Simulation summary

Sr3AsBr3 in No. 221 by LDA -> volume 32.2 Å³/atom
AlTe in R-3m, -0.75% biaxial strain in the (0001) plane by r2SCANh -> computed electronic band gap 1.72 eV